With a mean-field microkinetic model on r2SCAN+rVV10//rev-vdW-DF2 (worse than guessing on published processes), we obtain for thermal ALD of TiSi2 on Si/Ti-terminated C54-TiSi2(131) (axes a < b < c) from TiCpCl3, then SiH4 (doses: 10 Pa for 2 s then 100 Pa for 10 s, with 5 s purges) (remark: this model missed its lab check; the model has no sink for the precursor's carbon, so any that stays limits growth; saturation is unsure, as dense layers rebuild the surface; no growth of TiSi2, with solid SiC favoured; that may be false, as this functional puts deposition too far uphill) a net per-cycle Si growth at 400 °C of 0.00 atoms/nm² and a net per-cycle Ti growth at 400 °C of 0.00 atoms/nm².